First-principles data

* PbSnBa<sub>2</sub>O<sub>6</sub> [No. 12]: MACE-MPA-0 (machine-learned potential) lowest zone-centre optic mode frequency (negative when imaginary) 41.57 1/cm
* Al<sub>2</sub>Co<sub>2</sub>Si [No. 164]: DFT (r2SCAN) lowest zone-centre optic mode frequency (negative when imaginary) 232.0 1/cm
* AlPt<sub>2</sub>MgSr [No. 119], in the unit cell of CaMgPt<sub>2</sub>Al: SevenNet-0 (machine-learned potential) lowest zone-centre optic mode frequency (negative when imaginary) 81.51 1/cm
* CsAgF5 [C2/m]: DFT (PBEsol) lowest zone-centre optic mode frequency (negative when imaginary) 37.40 1/cm